{"formula": "amorphous In-Ga-Zn oxide (In:Ga:Zn = 10:1:1)", "case": "O atom (bonded to 4 In at 2.10 to 2.26 Å) (the higher in coupling of 2 such), defect-free, quenched sample 3", "xc": "r2SCAN with semicore states", "remark": "such values missed their lab check; a learned potential made the glass", "¹⁷O QCC (C_Q) [MHz]": 2.11}
{"formula": "sphalerite zinc telluride", "case": "interstitial tungsten (W_i)", "xc": "HSE", "remark": "a lower state may be missing; this method missed its lab check on levels", "ZPL (e⁻ capture at q = +2) [eV]": 1.45, "lattice reorganization energy λ (e⁻ capture, initial q = +2) [eV]": 0.17, "mean phonon energy of the q → q − 1 electron-capture transition with q = +2 [meV]": 19, "lower bound on the HR factor for electron capture at charge +2": 8.9, "classical electron capture barrier for charge state +2 [eV]": 2.46, "peak emission energy Eem for electron capture at charge +2 (if radiative) [eV]": 1.28}
{"formula": "unimolecular decomposition of SbCl2I(g) to SbClI(g) and Cl(g)", "xc": "PBE0-D3(BJ)//ωB97X-D3(BJ)", "remark": "not checked against measurements", "bond dissociation energy at 0 K [eV]": 3.27}
{"formula": "amorphous MoO3 with 4.1 OH/nm² (model of the native oxide on Mo)", "case": "reaction O-H* + SiMe2(NMe2)2 → O-SiMe2(NMe2)* + HNMe2 (SiMe2(NMe2)2 = bis(dimethylamino)dimethylsilane), 1.46 nm² supercell", "xc": "optB88-vdW//r2SCAN+rVV10", "remark": "not checked against measurements; one patch of a glass that a learned potential made", "E(separated products) − E(separated reactants) [eV]": -1.25}